Computed values

Q: What does HSE06 hybrid DFT give for a neutral gold self-interstitial in Sr$_{2}$Au$_{3}$Sn$_{4}$Ge (P$\bar{4}$m2, #115) (30 atoms per supercell)?
A: The mean density of states in a window of roughly ±0.4 eV centred on E$_{F}$ is 0.285 states/eV per atom.

Task: estimate the r2SCAN meta-GGA result for a neutral lanthanum-on-gold antisite defect in La$_{3}$Rh$_{7}$Au$_{2}$ (C2/m, #12) (36 atoms per supercell).
Answer: mean density of states in a window of roughly ±0.4 eV centred on E$_{F}$ 0.649 states/eV per atom

Q: What does r2SCAN meta-GGA give for the Ru$_{2}$PtNi(11$\bar{2}$0) surface (R3m, #160) (4.0 Å slab)?
A: The surface energy σ is 2.57 J/m2.

Task: estimate the r2SCAN meta-GGA result for Ba$_{6}$Sr$_{8}$Ni (R$\bar{3}$, #148).
Answer: mean density of states in a window of roughly ±0.4 eV centred on E$_{F}$ 1.282 states/eV per atom

Q: What does r2SCAN meta-GGA give for the Cu$_{8}$Sb(110) surface (I4/mmm, #139) (11.0 Å slab)?
A: The mean distance to the closest neighbouring atom is 2.509 angstrom, the extent of the slab's atomic coordinates along the surface normal is 9.206 angstrom and the smallest interatomic separation is 2.470 angstrom.

Q: What does DFT (PBEsol) give for the (11-20) surface of Mg4PtSi2 (R-3m) (8.8 Å film)?
A: The electron work function is 3.93 eV.

Task: estimate the r2SCAN meta-GGA result for a neutral selenium-on-ruthenium antisite defect in RuSeTe (P2$_{1}$3, #198) (24 atoms per supercell).
Answer: average nearest-neighbor outward relaxation at the defect site 0.189 angstrom and largest displacement of a host atom 0.207 angstrom

Q: What does DFT (PBEsol) give for LaSO (Cmce, #64)?
A: The heat of formation is -2.73 eV atom⁻¹.